compound & space group & case & method & remark & result \\
\hline
Al & Fm-3m & (0 0 1) slab, thickness t = 8.0 Å & GGA-PBE & doubtful & DOS within ~0.2 eV of EF 0.487 states/eV per atom \\
portlandite CaH2O2 & - & sheet, 1-layer-thick film & optB86b-vdW & - & valence band maximum below the vacuum level 5.0 eV \\
Ga3Al3P5As & P3m1 & neutral vacant P site (VP) (site 3 of 5), 36-atom host supercell & GGA-PBEsol & - & average nearest-neighbor outward relaxation at the defect site -0.218 angstrom; maximum atomic displacement in the host lattice 0.324 angstrom \\
fluorite-type NiSi2 & - & (1 1 1) slab, thickness t = 6.3 Å & GGA-PBE & - & surface formation energy 1.0 J/m^2 \\
3R-WS2 & - & sheet, 4-layer slab & LDA+SOC & doubtful & CBM depth below vacuum 4.3 eV \\
Cd4TeSe3 & P-43m & - & PET-OMAD-S (machine-learned potential) & - & Debye temperature from elastic constants 171.0 K \\
Cs3Cu2AuZr3N6 & C222 & - & GGA-PBEsol & doubtful: the cell and its end members may not have kept one structure & CsCuZrN2–CsAuZrN2 mixing energy (P-4m2 endmembers as reference) -6.616 meV atom⁻¹ \\
GeSi5N8 & Pm & neutral interstitial Kr atom (Kr_i), vs. pure elements, 28 atoms/cell & PET-OMat-S (machine-learned potential) & - & ΔEf 4.3 eV \\
Cd3HgZn4Se8 & R3m & - & GGA-PBE & - & shear sound speed (polycrystalline) 1.859 km s⁻¹; Debye temperature from elastic constants 207.7 K \\
Cu2WS2Se2 & Fmm2 & sheet, 1-layer-thick film & rSCAN & doubtful: it includes the strain energy of another functional's geometry & ΔHf -0.5 eV per atom \\
gamma-P3N5 & Imm2 & (100) surface, 5.2 Å film & GGA-PBEsol & - & CBM depth below vacuum 4.9 eV \\
MgZn3S3Se & R3m & (11-20) slab, thickness t = 3.9 Å & LDA & - & valence band maximum below the vacuum level 6.3 eV \\
GaAlNAs & P3m1 & neutral Al-on-Ga antisite (AlGa), vs. pure elements, 36 atoms/cell & SevenNet-l3i5 (machine-learned potential) & - & ΔEf -0.7 eV \\
Mo4Se3Te5 & Pm & substitutional P on the Te site (PTe) (site 2 of 5), 10% P doping & r2SCAN+D3(BJ) & - & DOS within ~0.4 eV of EF 0.311 states/eV per atom \\
NiCuAl2 & P4/mmm & (1 1 0) slab, thickness t = 10.2 Å & LDA & - & DOS within ~0.2 eV of EF 0.333 states/eV per atom \\
α-B & R-3m & (0001) surface, 12.5 Å film & r²SCAN & - & surface formation energy 3.7 J/m^2 \\
Ca2SbCl & P3m1 & - & GGA-PBEsol & doubtful & mh* (harmonic average over directions) 0.786 mₑ \\
NiGe & - & (100) film, approximately 8 Å thick, with Al on the outermost Ge sites & r²SCAN & - & WF 4.2 eV \\
ZrNbC2 & R-3m & neutral vacant Nb site (VNb), vs. pure elements, 28 atoms/cell & GGA-PBEsol & - & ΔEf 7.0 eV \\
SnGeSi & P3m1 & substitutional As on the Ge site (AsGe) (next to 1 Ge and 3 Sn), substitution level 1/8 & PBEsol+D3(BJ) & doubtful: it includes the strain energy of another functional's geometry & substitution energy 0.3 eV \\
minrecordite (CaZnC2O6) & - & - & HSE03 & - & theoretical maximum gap around the Fermi energy 5.896 eV; theoretical HOMO-LUMO gap 5.896 eV \\
RuCo3Ni2 & P3m1 & - & PET-OMat-S (machine-learned potential) & - & elastic stiffness c44 82.91 GPa \\
TiSiO4 & Cmmm & - & GGA-PBEsol & doubtful: it includes the strain energy of another functional's geometry & ΔHf -3.0 eV per atom \\
Sn2GeSeTe2 & P3m1 & - & GGA-PBEsol & - & G_VRH 28.80 GPa; E_VRH 70.65 GPa; elastic stiffness c11 90.77 GPa; elastic stiffness c12 22.01 GPa \\
Li3Al2GaO6 & C2/m & (0 1 0) slab, thickness t = 4.3 Å & GGA-PBE & - & valence band maximum below the vacuum level 5.4 eV \\
ZnSnO3 & C2/m & (1 0 0) slab, thickness t = 19.0 Å & GGA-PBE & - & CBM depth below vacuum 5.6 eV \\
Hf4ZrN5 & C2/m & neutral interstitial H atom (H_i), vs. pure elements, 30 atoms/cell & r²SCAN & - & ΔEf 1.3 eV \\
Hf2SeS3 & - & sheet & vdW-DF-cx & doubtful: it includes the strain energy of another functional's geometry & mixing energy relative to isostructural HfS2 and HfSe2 sheets 1.265 meV atom⁻¹ \\
ScAlN2 & R-3m & (11-20) slab, thickness t = 6.1 Å & LDA & - & CBM depth below vacuum 3.0 eV \\
YScN2 & - & (110) film, ~10 Å thick ({100} of the parent cubic lattice) & GGA-PBE & - & valence band maximum below the vacuum level 3.1 eV \\
CoFe & - & (100) film, about 8 Å thick & GGA-PBE & - & DOS within ~0.2 eV of EF 1.058 states/eV per atom; highest spin magnetic moment among all atomic sites 2.900 μB \\
Ga2AlAs3 & P3m1 & neutral interstitial As (As_i), 24-atom host supercell & LDA & doubtful: the moment doesn't fit the electron count, so bands are partly filled on this k-mesh & total magnetic moment per cell 0.527 μB; highest spin magnetic moment among all atomic sites 0.116 μB \\